Simulation summary

At the r2SCAN with HSE06's shift level, amorphous Ge21S62Te17 (remark: a learned potential made the glass) shows a n(1550 nm) of 2.339.
According to r2SCAN with HSE06's shift, amorphous boron potassium silicon aluminum oxide (K/(B+K+Si+Al) = 0.28, Si/(B+K+Si+Al) = 0.22, Al/(B+K+Si+Al) = 0.09) (remark: a learned potential made the glass) has a calculated band gap energy by the Tauc method of 6.67 eV and a n(633 nm) of 1.464.
According to r2SCAN with HSE06's shift, amorphous Te-Sb-Ge-Se (27 at.% Sb, 16 at.% Ge and 14 at.% Se, balance Te) (remark: a learned potential made the glass; this method failed a lab check: Tauc gap, between like materials) has a calculated band gap energy by the Tauc method of 0.676 eV.
According to r2SCAN+rVV10, amorphous In85W8Hf7 oxide (remark: a learned potential made the glass) has a density of 7.108 g/cm³, a tensile modulus of 93.0 GPa, an average cation coordination number of 5.74, a mean bond length ⟨d⟩ of 2.137 Å and a formation energy of -1.99 eV per atom.
At the r2SCAN level, amorphous Fe55Co25Y20 (remark: a learned potential made the glass) shows a density of 6.792 g/cm³, a mean coordination number of 12.1, a mean bond length ⟨d⟩ of 2.767 Å and a formation energy of 0.0569 eV per atom.
According to r2SCAN with HSE06's shift, amorphous hafnium tantalum oxide (Ta/(Hf+Ta) = 0.31) (remark: a learned potential made the glass) has a calculated band gap energy by the Tauc method of 5.01 eV and a n(633 nm) of 2.122.
At the r2SCAN+rVV10 level, amorphous indium aluminum tin oxide (Al/(In+Al+Sn) = 0.22, Sn/(In+Al+Sn) = 0.19) (remark: a learned potential made the glass) shows a density of 6.247 g/cm³, a tensile modulus of 119 GPa, an average cation coordination number of 5.50, a mean bond length ⟨d⟩ of 2.077 Å and a formation energy of -2.08 eV per atom.
According to r2SCAN, amorphous SiZrCaAlON (24.4 at.% Si, 6.5 at.% Zr, 3.8 at.% Ca, 3.4 at.% Al, 44.6 at.% O and 17.3 at.% N) (remark: a learned potential made the glass) has a static dielectric constant ε0 of 8.65.
According to r2SCAN+rVV10, amorphous hafnium lanthanum strontium oxide (La/(Hf+La+Sr) = 0.32, Sr/(Hf+La+Sr) = 0.09) (remark: a learned potential made the glass) has a density of 7.799 g/cm³, a tensile modulus of 109 GPa, an average cation coordination number of 6.55, a mean bond length ⟨d⟩ of 2.290 Å and a formation energy of -3.73 eV per atom.
At the r2SCAN+rVV10 level, amorphous Si54Zn34Sr12 oxide (remark: a learned potential made the glass) shows a density of 3.400 g/cm³, a tensile modulus of 63.7 GPa, an average cation coordination number of 4.34, a mean bond length ⟨d⟩ of 1.919 Å and a formation energy of -2.65 eV per atom.
According to r2SCAN, amorphous Si48As20Se32 (remark: a learned potential made the glass) has a static dielectric constant ε0 of 8.92.
According to r2SCAN with HSE06's shift, amorphous Hf56Al30Si14 oxide (remark: a learned potential made the glass) has a calculated band gap energy by the Tauc method of 5.76 eV and a n(633 nm) of 1.915.